First-principles data

| formula | symmetry | method | ΔHf [eV atom⁻¹] | measured |
|---|---|---|---|---|
| InNaS4Y2 | P2/m | HSEsol | -1.8 | - |
| AgF8Na5Pd | Immm | r2SCAN meta-GGA | -2.4 | - |
| BaPt2 | P6/mmm | DFT (PBE) | -0.7 | - |
| F7K3Th | P4/mbm | r2SCAN meta-GGA | -3.5 | - |
| Cs5MnO4 | P-1 | r2SCAN meta-GGA | -1.4 | - |
| ordered Cs0.75Li0.25Sn | P-4m2 | r2SCAN meta-GGA | -0.4 | - |
| Fe4Hf5Mn6 | I41/a | r2SCAN meta-GGA | -0.2 | - |
| LiNb2Se | P4/nmm | r2SCAN+rVV10 | -0.5 | - |
| Ruddlesden-Popper Ba2O4Zr | I4/mmm | DFT (PBE) | -3.1 | - |
| AsBaBe2Sb | P4/mmm | DFT (PBE) | -0.5 | - |
| Cl24F2Mn12Ni | P-3 | r2SCAN+U | -1.7 | - |
| CdHfO4Tl2 | P2/m | HSE06+D3 | -1.7 | - |
| Au2P3 | C2/m | r2SCAN+rVV10 | -0.1 | formation enthalpy -24.1 kcal/mol (single crystal, 298 K) |
| AcS3Sc | Pnma | r2SCAN+rVV10 | -2.4 | - |
| B2Mn4MoSi | I4/mcm | r2SCAN meta-GGA | -0.3 | - |
| LiTl2LuCl6 | Fm-3m | r2SCAN meta-GGA | -1.9 | - |